Simulation summary

[r2SCAN] Sc2Mg2Pd [I4/mmm]: interband ε_2 at 3 eV = 10, interband ε_2 at 5 eV = 8.6